## aqueous reaction in which the HO<sub>2</sub>⁻ anion oxidizes the silicon–germanium bond of the SiGe model cluster Si(GeH<sub>3</sub>)<sub>2</sub>F-GeH<sub>3</sub>, explicit solvation by 3 extra waters, 1 molar etchant, oxidation in more than one elementary step
r²SCAN-D4/SMD//B3LYP-D4 results
remark: this method missed its lab check; the change with temperature is unreliable; another of the molecules may react from a side branch more easily; ωB97M-V's barriers for Ge and SiGe are far above those from measured etch rates
log₁₀(k<sub>TST</sub>/s⁻¹) per bond (80 °C, [etchant] = 1 M): 7.7

## Si-O bond-breaking reaction in wet etching of As-doped oxide (modeled as a Si(OH)<sub>3</sub>-OAs(OH)<sub>2</sub> cluster) by aqueous H<sub>2</sub>F<sub>3</sub>⁻, 3 extra explicit H2O, [etchant] = 1 M, associative pathway
LC-ωPBE-D3(BJ)/SMD//B3LYP-D4 results
remark: this method missed its lab check; the change with temperature is unreliable
log₁₀(k<sub>TST</sub>/s⁻¹) per bond (80 °C, [etchant] = 1 M): 2.8